| compound | symmetry | method | energy relative to the P$\bar{3}$m1 ordering [meV/atom] |
|---|---|---|---|
| LiScTe2 | Pmma | r2SCAN+D3(BJ) | 70.41 |